With PBEsol, we obtain for CoCu$_2$ (space group I4/mmm, tetragonal) a net magnetization of 0.54 Bohr magnetons per atom.
With optB88-vdW, we obtain for a 2D form of HfVS$_4$ (space group P2/m, monoclinic) (1L) a net magnetization of 0.17 Bohr magnetons per atom.